DFT results

[r²SCAN] Sr3PdSb3 (strontium palladium antimonide) (space group No. 12), spin polarisation off: ρ = 5.61 g/cm3, cohesive energy (E_coh) = 3.47 eV atom⁻¹, D(EF) = 0.312 per eV per atom